formula	symmetry	theory	states at the Fermi level [per eV per atom]
Mg2ZrAg3	P4/mmm	r²SCAN	0.44
rhombohedral CrSn4Se8	R-3m	r²SCAN+rVV10	0.29
Sr2AuSi	P21/m	r²SCAN	0.54
tetragonal Ca2YGaO	P4/mmm	r²SCAN	0.084
orthorhombic Y5Ru2Te2	Cmce	r²SCAN+rVV10	0.41
Y2RhIn8	P4/mmm	r²SCAN	0.36
tetragonal La4Fe3In16	P4/mmm	r²SCAN	0.41
orthorhombic MgPt2Zn	Cmmm	r²SCAN	0.21
Zr3Al	Pm-3m	r²SCAN	0.68
monoclinic Ca3Ni2Ge4	C2/m	r²SCAN	0.48
tetragonal MnNi6Al	P4/mmm	r²SCAN	0.53
MgNiCuIn	F-43m	r²SCAN	0.36
Ca2AgZn2P3	P63/mmc	r²SCAN	0.027
orthorhombic UFe5Sn	Pnma	r²SCAN	0.66
FeIr3Al4	I4/mmm	r²SCAN	0.17
hexagonal TaNbGaC	P63mc	r²SCAN	0.40
tetragonal CaCo2Ga2	I4/mmm	r²SCAN	0.25
hexagonal BaPd3Ge2	P6/mmm	r²SCAN	0.67
orthorhombic BaAu4Sn	Cmcm	r²SCAN	0.20
orthorhombic Y2PdCu3	Pmm2	r²SCAN	0.59
tetragonal Cu2BeGeSe4	I-42m	r²SCAN	0.017
monoclinic La6Sb5As	C2/m	r²SCAN+rVV10	0.067
orthorhombic Ca3Cu4Zn4	Immm	r²SCAN	0.45
tetragonal Ti4Ru5Zn	P4/mmm	r²SCAN	0.42
monoclinic Sr2InAl3	Cm	r²SCAN	0.20
monoclinic Fe4P3	C2/m	r²SCAN	0.34
hexagonal Y2Au3Zn6	P-62m	r²SCAN	0.50
orthorhombic Hf6VIr5	Cmmm	r²SCAN	0.58
tetragonal Hf4TiN5	I4/m	r²SCAN	0.30
tetragonal SrPt2InSi	P4/nmm	r²SCAN	0.50
orthorhombic CaAuSn2	Cmcm	r²SCAN	0.28
hexagonal Y8RhGa3	P63mc	r²SCAN	0.086